Calculated properties

Crystal, Symmetry, System, Functional, Remark, Result
Al4Fe3, I4/mmm, "Zn_Fe defect (9-fold site), substituted fraction x = 1/15", PBEsol+DMFT, -, largest lasting moment of a d shell in the paramagnet 1.171 μB; largest instantaneous moment of a d shell 1.996 μB
Mo2N, Pmmn, -, PBEsol+DMFT, -, largest lasting moment of a d shell in the paramagnet 0.075 μB; largest instantaneous moment of a d shell 1.738 μB
Ni2La2O5, C2/c, -, PBEsol+DMFT, "doubtful: the cells may be in different spin or electronic states, so their differences needn't come from the stated change", largest lasting moment of a d shell in the paramagnet 1.799 μB; largest instantaneous moment of a d shell 1.863 μB
PtRu(11-20), P-6m2, t_film = 4.1 Å, PBEsol+DMFT, -, largest lasting moment of a d shell in the paramagnet 0.520 μB; largest instantaneous moment of a d shell 1.696 μB; mass enhancement of the quasiparticles 1.394